formula, symmetry, system, method, remark, conduction-band effective mass [m_e], experimental value
cubic NaBaLaTeO6, F-43m, -, PBE+D3(BJ), doubtful, 5.22, -
Li3PS4, I-42m, -, RPBE+D3, doubtful, 1.22, -
orthorhombic HfZr2SiO8, Amm2, -, r2SCAN, -, 0.83, -
AlB3N3Sb, Imm2, -, LDA, -, 0.56, -
trigonal ZrSnS3Se, P3m1, [1-100] axis strained uniaxially by -1.5%, PBE+D3(BJ), doubtful: the gap is so narrow that the bands may be inverted, 0.44, -
orthorhombic Cd2ZnTe3, Imm2, (010) in-plane biaxial strain of -3%, LDA, -, 0.07, -
tetragonal ordered Zr0.5Ti0.5O2, P-4m2, under 5 GPa, LDA, doubtful, 0.89, -
PbMgSeTe, P3m1, -, LDA, -, 0.38, -
gamma-GaSe, R3m, -2% biaxial strain in the (0001) plane, PBE+D3(BJ), -, 0.30, unstrained GaSe (phase not stated): electron mass = 1.6 m_e (along c)
monoclinic ordered GeS0.25Se0.75, Pm, (001) in-plane biaxial strain of -1%, LDA, -, 0.19, -
marshite (copper monoiodide), -, -, PBE, -, 0.15, "electron mass = 0.3 m_e (γ, zincblende)"
cubic Lu2CdSe4, Fd-3m, (110) in-plane biaxial strain of +1%, PBE, -, 0.13, -
monoclinic ordered HfS0.25Se1.75, Cm, (100) in-plane biaxial strain of +2.4%, PBE+D3(BJ), doubtful, 0.54, -
monoclinic ordered ScIn0.5Ga0.5S3, Cm, "+2% (001) biaxial strain, out-of-plane dimension fixed", LDA, -, 0.83, -
orthorhombic Sc2NBr3, Ibam, under 3 GPa, r2SCAN, -, 1.60, -
Pb6S5Se, P-3m1, -, PBE, doubtful: the gap is so narrow that the bands may be inverted, 0.12, -